DFT results

| crystal | symmetry | case | method | remark | configurational energy relative to the ordered Cm structure containing 50% unlike pairs [meV per atom] |
|---|---|---|---|---|---|
| monoclinic Sn<sub>2</sub>SSe<sub>3</sub> | C2/m, No. 12 | ordered C2/m structure with 46% unlike-atom pairs | r2SCAN0 | doubtful: it includes the strain energy of another functional's geometry | 0.024 |
| Li2PbGeS3Se | Cc | - | rSCAN | doubtful: it includes the strain energy of another functional's geometry | 0.553 |
| Ti4CoNi3 | Cm | Cm order with 25% unlike pairs | RPA@r2SCAN | - | 1.771 |